Computed values

At the PBEsol ΔSCF on r²SCAN+rVV10 geometries level, an N atom (in C6H18N3Zr; bonded to 2 C and Zr, and to Hf of the surface; one of 2 alike) of the adsorbed product of the step Zr(NMe2)4 → Zr(NMe2)3* + NMe2* on bare monoclinic HfO2(-111) (coverage 0.76 per nm²) (remark: not checked against measurements; the product may have lower forms) shows a core-level N 1s binding-energy shift (relative to N bonded to 2 C and Zr in gaseous Zr(NMe2)4) of 0.45 eV.

According to RPBE ΔSCF on r²SCAN+rVV10 geometries, an N atom (bonded to 2 C and Zr, and to Ta of the surface; N-C 1.47 to 1.48 Å, N-Zr 2.33 Å, N-surface Ta 2.33 Å; one of 2 alike) of intact adsorbed Zr(NEtMe)4 on clean c-TaN(100) with a distorted structure (coverage 0.65 per nm²) (remark: not checked against measurements; the thin slab distorts; the surface is metastable, as it has a lower form; the slab is probably too thin, so it may be 0.4 eV off; the hole is probably overscreened in this small cell) has a core-level N 1s binding-energy shift (relative to N bonded to 2 C and Zr in gaseous Zr(NEtMe)4, after adding the adsorbate-free surface's work function) of -0.38 eV.

At the PBEsol ΔSCF on HSE06 geometries level, an N atom (bonded to 4 Ga at 1.86 to 2.01 Å; 3.2 Å from the defect's centre; 6.1 Å into the GaN from the interface at the N face (000-1) of GaN) at an N vacancy (charge +3; 6.2 Å into the GaN from the interface at the N face (000-1) of GaN) in a stack of pseudomorphic Al0.25Ga0.75N on GaN(0001) (remark: atoms' shifts narrowly missed their lab check; one small model of the interface; the alloy is an ordered stand-in) shows a core-level N 1s binding-energy shift (relative to the same atom without the defect) of 1.14 eV, an initial-state part of the N 1s shift (relative to the same atom without the defect) of 1.27 eV and a final-state (screening) part of the N 1s shift (relative to the same atom without the defect) of -0.13 eV.

According to r²SCAN ΔSCF, a Li–Sc defect pair (Li_{Al}–Sc_{Al}) in aluminium nitride (AlN) (charge -2, atom: N with 2 Al at 1.80 Å, 1 Sc at 1.96 Å and 1 Li at 2.05 Å, 2.0 Å from the defect) (remark: such values missed their lab check) has a core-level N 1s binding-energy shift (relative to the perfect crystal) of -2.34 eV, an initial-state part of the N 1s shift (relative to the perfect crystal) of -2.08 eV and a final-state (screening) part of the N 1s shift (relative to the perfect crystal) of -0.26 eV.

According to HSE06 ΔSCF, an N atom (bonded to 1 H at 1.01 Å and 2 Si at 1.72 to 1.74 Å; bonded to the added H; 4.5 Å into the amorphous Si3N4 from the interface) at interstitial H (charge +1; 4.2 Å into the amorphous Si3N4 from the interface) in a stack of Si₃N₄/Si(001) stack (remark: atoms' shifts narrowly missed their lab check; one small model of the interface) has a core-level N 1s binding-energy shift (relative to the mean line inside the amorphous Si3N4 without the defect) of 0.72 eV.

According to r²SCAN ΔSCF on HSE06 geometries, an N atom (bonded to 2 Al at 1.90 to 1.91 Å and 2 Ga at 1.95 to 1.97 Å; 3.2 Å from the defect's centre; 4.1 Å into the Al0.25Ga0.75N from the interface at the Ga face (0001) of Al0.25Ga0.75N) at an N vacancy (charge +1; 4.0 Å into the Al0.25Ga0.75N from the interface at the Ga face (0001) of Al0.25Ga0.75N) in a stack of Al₂O₃-covered Al₀.₂₅Ga₀.₇₅N(0001) (remark: atoms' shifts narrowly missed their lab check; one small model of the interface; the glass has partly ordered) has a core-level N 1s binding-energy shift (relative to the mean line inside the Al0.25Ga0.75N without the defect) of 0.25 eV.

At the PBEsol ΔSCF on r²SCAN+rVV10 geometries level, an N atom (in C6H20AlN3; bonded to H, 2 C and Al; donating an H bond to O; N-C 1.48 to 1.49 Å, N-Al 1.98 Å) of reacted Al(NMe2)3 (turned into C6H20AlN3 (with H2 from the slab, on O)) on α-quartz SiO₂(0001) with a geminal silanol density of 9.7 nm⁻² (coverage 0.70 per nm²) (remark: not checked against measurements; other products may be lower) shows a core-level N 1s binding-energy shift (relative to N bonded to 2 C and Al in gaseous Al(NMe2)3) of 3.50 eV.

According to HSE06 ΔSCF on r²SCAN geometries, a La–N defect pair (La_{Zr}–N_{O}) in ordered Hf₀.₅Zr₀.₅O₂ [Pc, monoclinic] (polar orthorhombic phase, Hf and Zr in alternate (001) planes, charge 0, on the O site with 2 Zr at 2.04 to 2.16 Å and 1 Hf at 2.13 Å, atom: N with 1 O at 1.54 Å, 2 Zr at 2.12 to 2.82 Å, 1 Hf at 2.14 Å and 1 La at 2.44 Å, part of the defect) (remark: such values missed their lab check) has a core-level N 1s binding-energy shift (relative to N on O's site at charge -1) of 2.81 eV.

At the HSE06 ΔSCF on r²SCAN+rVV10 geometries level, an N atom (in F2HN, which has no bond to the surface; bonded to H and 2 F; donating an H bond to F) of reacted NF3 (split into F2HN (with H from the slab, with no bond to the surface) and F (on Si)) on Si(110) slab with every first-layer Si singly terminated by H (coverage 0.80 per nm²) (remark: not checked against measurements; other products may be lower; less sure, as electrons probably drifted into a level that the hole pulls down; a charge-transfer final state, so the main line may lie higher) shows a core-level N 1s binding-energy shift (relative to N bonded to 3 F in gaseous NF3) of -5.82 eV.

According to PBEsol ΔSCF on r²SCAN+rVV10 geometries, an N atom (bonded to 2 C and Hf; one of 4 alike) of intact adsorbed Hf(NMe2)4 on β-Si₃N₄(10-10) surface with 4.5 NH₂ and 4.5 NH groups per nm² (coverage 0.76 per nm²) (remark: not checked against measurements) has a core-level N 1s binding-energy shift (relative to N bonded to 2 C and Hf in gaseous Hf(NMe2)4) of -2.08 eV.

At the PBEsol ΔSCF on r²SCAN+rVV10 geometries level, an N atom (bonded to 3 H, and to Zr of the surface; donating an H bond to O) of intact adsorbed NH3 on bare (-111) surface of monoclinic ZrO₂ (coverage 0.75 per nm²) (remark: not checked against measurements) shows a core-level N 1s binding-energy shift (relative to N bonded to 3 H in gaseous NH3) of -0.10 eV.

According to PBEsol ΔSCF on r²SCAN+rVV10 geometries, an N atom (bonded to H, C and N) of intact adsorbed benzotriazole on bare Co(0001) slab (coverage 1.19 per nm²) (remark: not checked against measurements) has a core-level N 1s binding-energy shift (relative to N bonded to H, C and N in gaseous benzotriazole, after adding the adsorbate-free surface's work function) of -1.42 eV.

According to HSE06 ΔSCF on r²SCAN geometries, an In–Li defect pair (In_{Ga}–Liᵢ) in gallium(III) nitride (GaN) (charge +1, atom: N with 1 Li at 1.89 Å, 3 Ga at 1.97 to 1.99 Å and 1 In at 2.12 Å, 1.9 Å from the defect) (remark: such values missed their lab check) has a core-level N 1s binding-energy shift (relative to the perfect crystal) of 0.43 eV.

According to RPBE ΔSCF on r²SCAN+rVV10 geometries, an N atom (in C9H17N2Zr; bonded to 2 C and Zr, and to Ir of the surface; one of 2 alike) of reacted ZrCp(NMe2)3 (split into C9H17N2Zr (on Ir) and C2H6N (on Ir)) on bare Ir(111) slab (coverage 0.98 per nm²) (remark: not checked against measurements; other products may be lower) has a core-level N 1s binding-energy shift (relative to N bonded to 2 C and Zr in gaseous ZrCp(NMe2)3, a mean over 3 such atoms, after adding the adsorbate-free surface's work function) of 1.28 eV.

According to r²SCAN ΔSCF on HSE06 geometries, an N atom (bonded to 3 Si at 1.65 to 2.01 Å; 1.6 Å from the defect's centre; 3.7 Å into the amorphous Si3N4 from the interface at the N face (000-1) of Al0.25Ga0.75N) at an N vacancy (charge +1; 2.3 Å into the amorphous Si3N4 from the interface at the N face (000-1) of Al0.25Ga0.75N) in a stack of polar-oriented Al₀.₂₅Ga₀.₇₅N with Si₃N₄ overlayers (remark: atoms' shifts narrowly missed their lab check; one small model of the interface; includes a wider rearrangement of the stack; a bond of the stack has broken; a lower structure may be missing; includes this model's interface dipole) has a core-level N 1s binding-energy shift (relative to the mean line inside the Al0.25Ga0.75N without the defect) of -0.04 eV.

At the HSE06 ΔSCF on r²SCAN+rVV10 geometries level, an N atom (bonded to 2 C and Hf; one of 2 alike) of intact adsorbed Hf(NMe2)4 on bare GaAs(110) (coverage 0.74 per nm²) (remark: not checked against measurements) shows a core-level N 1s binding-energy shift (relative to N bonded to 2 C and Hf in gaseous Hf(NMe2)4) of 0.14 eV.